First-principles data

bare molybdenum(110), reaction InMe3 → InMe2* + Me* (InMe3 = trimethylindium) at a full inhibitor layer of aniline (bound by aniline → C6H6N* + ½ H2; 2.6 per nm²), less one molecule per cell,, 1.54 nm² cell; r2SCAN+rVV10 (remark: not checked against measurements; other bonds change too); reaction energy from the separated reactants to the adsorbed products -3.51 eV
the reaction CH3CH2CH2CH* → CH3CH2CH2C* + H* on Ru(0001); rev-vdW-DF2 (remark: not checked against measurements); Δ_rE for separately adsorbed species -0.73 eV
amorphous SiO2 with 4.1 OH per nm², reaction O-H* + Ru(PhEt)(Et-chd) → O-Ru(PhEt)(Et-chd·H)* (Ru(PhEt)(Et-chd) = (1-ethyl-1,4-cyclohexadiene)(ethylbenzene)ruthenium) at a full inhibitor layer of butylphosphonic acid (bound by BuPO3H2 + OH* → PC4H10O3* + H2O; 3.4 per nm²), less one molecule per cell,, 1.45 nm² cell; HSE06-D3(BJ)//r2SCAN+rVV10 (remark: not checked against measurements; a spectator ligand has slipped on or left its metal; one patch of a glass that a learned potential made; the slab has a lower form); reaction energy from the separated reactants to the adsorbed products 0.97 eV
SiBrN(CH₃)₂(ads) → N(CH₃)₂(ads) + SiBr(ads) on Mo₃Si(110) with Si termination; r2SCAN+rVV10//rev-vdW-DF2 (remark: not checked against measurements); Δ_rE for separately adsorbed species 0.32 eV